| Compound | Space group | System | Theory | Remark | Result |
|---|---|---|---|---|---|
| ordered Hf0.5Zr0.5O2 | Pc | O-W pair (O_i–W_Hf), polar orthorhombic phase, Hf and Zr in alternate (001) planes, charge +1, spin 1/2, about C1 symmetry, nucleus: Zr with 8 O at 2.13 to 2.46 Å, 4.4 Å from the atom with the most spin | hybrid DFT (HSE06) | not checked against measurements; this charge is never the stable one | quadrupole coupling eQVzz/h of ⁹¹Zr 15.3 MHz; field-gradient asymmetry η 0.45 |
| rupture of the Si–N linkage of Si(NHSiH3)(NH2)2-NHSiH3, a molecular model of silicon nitride, by HF together with H3PO4 in aqueous medium | - | 3 further explicit waters, etchant at 1 mol/L, its parts already together, associative path | r2SCAN-D4/SMD//B3LYP-D4 | this method missed its lab check | Gibbs energy of the third intermediate relative to the separated reactants (adduct, 25 °C) -91.4 kJ/mol; Gibbs energy of the fourth transition state relative to the separated reactants (Si-N breaks, 25 °C) -71.6 kJ/mol; Gibbs energy of the product complex relative to the separated reactants (25 °C) -117.0 kJ/mol |
| gas-phase abstraction channel Ir(EtCp)(CO)2 + OH → Ir(cyclo[C(CHCH3)CHCHCHCH])(CO)2 + H2O | - | - | PW6B95-D3(BJ)//ωB97X-D3(BJ) | the same calculation in ωB97M-V missed its lab check on transition metals' reaction enthalpies | reaction enthalpy at 298 K -126.5 kJ/mol |
| α-cristobalite SiO2(101) with 4.9 single silanols per nm² | - | O atom (in C12H21O5Ti; bonded to C and Ti; accepting an H bond from O; one of 2 alike) of the adsorbed product of the step O-Ti(C5Me5)(OMe)2* + O3 → O-Ti(OMe)2(C5Me5O3)* (earlier: Ti(C5Me5)(OMe)3 binds at O-H and loses OMe as MeOH), coverage 0.61 per nm² | PBEsol ΔSCF on r2SCAN+rVV10 geometries | its lab check passed, but had no case like this; the product may have lower forms | core-level O 1s binding energy (from the vacuum level of the adsorbate-free surface, calibrated to one measured line) 537.26 eV; core-level O 1s binding-energy shift (relative to the substrate's own line) -0.68 eV |
| pristine Mo(110) | - | band of the C-H stretch of CH3 bonded to N (the lower in wavenumber of 2 such; one mode per cell) at the reacting site after the step SiMe3(NMe2) → SiMe3* + NMe2*, 1.1 nm² cell | rev-vdW-DF2 | the product may have lower forms | mean length of the stretching bonds 1.114 Å |
| amorphous mixed oxide of indium, gallium and zinc in the atomic proportions 2:1:3 | - | O atom (bonded to 2 In, 1 Ga and 1 Zn; 3.28 Å from the defect) at an O vacancy (charge +2; the missing O was bonded to 1 In, 1 Ga and 2 Zn; nearest metals Zn at 2.2 Å, Ga at 2.3 Å, Zn at 2.4 Å, In at 2.6 Å and Zn at 3.4 Å) | HSE06 on r2SCAN geometries | such values missed their lab check; a learned potential made the glass | quadrupole coupling C_Q of ¹⁷O 2.54 MHz |
| amorphous mixed oxide of indium, gallium and zinc in the atomic proportions 1:4:1 | - | O atom (bonded to 3 In; 3.54 Å from the defect) at interstitial H (charge -1; as a hydroxyl; nearest metals Ga at 2.5 Å, Zn at 2.7 Å, In at 2.7 Å, Ga at 3.0 Å and In at 3.0 Å) | DFT (r2SCAN) | such values missed their lab check; a learned potential made the glass; it may ionize in a larger cell; metals trap two of the electrons, and in HSE06 such forms are almost never as stable as charge +1; includes a lasting rearrangement of the glass; the sign means little, as η is near 1 | quadrupole coupling C_Q of ¹⁷O 3.31 MHz; field-gradient asymmetry η 0.94 |
| 4H-silicon carbide | - | vacancy on the C sublattice neighboring vanadium substituting for Si, 4H polytype, charge -2, spin 1/2, on the hexagonal site of C and the quasi-cubic site of Si, about Cs symmetry, nucleus: Si with 3 C at 1.91 to 1.92 Å and 1 V at 2.49 Å, 2.49 Å from the atom with the most spin | hybrid DFT (HSE06) | - | net spin on the atom (in its Voronoi cell) -0.069 electrons; net s spin on the atom (in its PAW sphere) -0.015 electrons; net p spin on the atom (in its PAW sphere) -0.033 electrons; net d spin on the atom (in its PAW sphere) 0.002 electrons |
| monoclinic zirconia | P21/c | Cu substituting for Zr, net spin 1 μB at charge 0 and 0 μB at charge -1 | DD-r2SCAN | the spin is unsure | transition level above valence band (0/-1) 1.49 eV; transition level below conduction band (0/-1) 4.52 eV |
| Si(OH)3-OSi(NH2)3 + HF2⁻ reaction in water (Si–O cleavage, silicon oxynitride cluster model) | - | 3 further explicit waters, etchant at 1 mol/L, associative path | ωB97M-V/C-PCM//B3LYP-D4 | this method missed its lab check | Gibbs energy of the reactant complex relative to the separated reactants (25 °C) 2.6 kJ/mol; Gibbs energy of the first transition state relative to the separated reactants (Si-F forms, 25 °C) 40.2 kJ/mol; Gibbs energy of the intermediate relative to the separated reactants (adduct, 25 °C) 21.3 kJ/mol; Gibbs energy of the second transition state relative to the separated reactants (Si-O breaks, 25 °C) 42.9 kJ/mol; Gibbs energy of the product complex relative to the separated reactants (25 °C) 21.5 kJ/mol |
| surface reaction cyclo[C(CH2O)CHCHCHCH](ads) → cyclo[C(CHO)CHCHCHCH](ads) + H(ads) on Pt(111) | - | - | RPBE//rev-vdW-DF2 | not checked against measurements | reaction energy (each species adsorbed separately) -0.33 eV |
| iridium monosilicide | Pnma | P diffusing interstitially, at rest P takes a site of Si and pushes that atom out, in the slowest direction, along [001] | r2SCAN + harmonic transition-state theory | not checked against measurements; the lowest interstitial has a host atom off its site, which may take a high barrier to reach; in the undisturbed crystal it would dissolve less, bind to vacancies more strongly and perhaps move faster; one saddle of the network is mostly a move of host atoms, with an assumed prefactor; one hop wasn't confirmed by a DFT saddle, so a barrier may be higher; most of the impurity would be trapped at vacancies, so a measured diffusivity would be lower | log10 of the diffusivity in m²/s (100 °C) -29.7; log10 of the diffusivity in m²/s (400 °C) -19.4; log10 of the diffusivity in m²/s (800 °C) -14.7; activation energy of diffusion (Arrhenius slope at 400 °C) 1.70 eV; log10 of the diffusion prefactor D0 in m²/s (400 °C) -6.7 |